- rhombohedral AlGaZnO$_4$ in R3m, #160, [11$\bar{2}$0], [1$\bar{1}$00] shear strain component = +2.25%: PBEsol ΔE vs. the undeformed cell 0.797 meV atom⁻¹, shear stress τ 1.098 GPa